r2SCAN run on BaNi5Sn2 in No. 71, Sn-119 Mossbauer data finished: chemical isomer shift of tin relative to SnO2 or CaSnO3 = 1.78 mm/s, electric quadrupole splitting at the tin nucleus = 1.19 mm/s, EFG Vzz (Sn) = -14.0 ×10²¹ V/m², EFG asymmetry (Sn) = 0.41
r2SCAN run on Sc3ZrC2Se2 in No. 156 finished: luminous transmittance of a 10 nm thick film = 33 %, energy width ΔE of the hyperbolic window = 0.63 eV, average interband dielectric loss factor ε″ over the 800–2500 nm band = 3.0
r2SCAN run on MnNi7Bi2As2 in No. 139 finished: 3d-projected electron count per Mn site in the occupied bands = 5.6, centre of gravity of the occupied Mn 3d states with respect to the Fermi energy = -2.70 eV, 3d-projected electron count per Ni site in the occupied bands = 8.9, centre of gravity of the occupied Ni 3d states with respect to the Fermi energy = -1.97 eV, 6s-projected electron count per Bi site in the occupied bands = 1.8, centre of gravity of the occupied Bi 6s states with respect to the Fermi energy = -11.19 eV
r2SCAN+U run on TlVCl2F in No. 123 finished: 6s-projected electron count per Tl site in the occupied bands = 1.9, Tl 6s-band center vs. VBM (occupied states) = -4.59 eV, 6p-projected electron count per Tl site in the occupied bands = 0.6, Tl 6p-band center vs. VBM (occupied states) = -4.42 eV, 3d-projected electron count per V site in the occupied bands = 3.5, V 3d-band center vs. VBM (occupied states) = -0.91 eV